Calculated properties

Q: What does hybrid DFT (HSE06) give for a-Al2O3/a-InGaZnO4 interface with a nearby oxygen vacancy (5.1 Å from interface 1 on the amorphous Al2O3 side) (remark: one site in one model; one charge is only metastable; a nearby site is lower; a lower state of another sort isn't counted; a lower structure may be missing; this method missed its lab check)?
A: The (+2/+1) charge transition level above the a-InGaZnO4 VBM is 3.60 eV and the (+2/0) charge transition level above the a-InGaZnO4 VBM is 3.46 eV.

Q: What does hybrid DFT (HSE06) give for O interstitial near the amorphous SiO2/amorphous InGaZnO4 interface (1.7 Å into the amorphous InGaZnO4 from interface 2, bonded to 1 O at charge +2, bonded to 1 Ga + 1 In + 1 Zn at charge -2) (remark: one site in one model; the glass itself may hold the carrier; not converged with the cell's size; this method missed its lab check)?
A: The (+2/+1) charge transition level above the a-InGaZnO4 VBM is 0.35 eV, the conduction band minimum of amorphous InGaZnO4 minus the (+2/+1) charge transition level is 2.28 eV, the (+2/+1) charge transition level above the a-SiO2 VBM is 1.51 eV, the conduction band minimum of amorphous SiO2 minus the (+2/+1) charge transition level is 5.96 eV, the (0/-2) charge transition level above the a-InGaZnO4 VBM is 2.09 eV and the conduction band minimum of amorphous InGaZnO4 minus the (0/-2) charge transition level is 0.54 eV.

Q: What does HISS give for interstitial H near the interface of amorphous HfO2 on amorphous InGaZnO4 (1.3 Å into the amorphous HfO2 from interface 1, bonded to 1 O at charge +1, bonded to 2 Hf at charge -1) (remark: one site in one model; one charge is only metastable; includes a wider rearrangement of the stack; its depth differs with its charge; the same calculation in HSE06 missed its lab check)?
A: The (+1/-1) charge transition level above the a-InGaZnO4 VBM is 4.35 eV.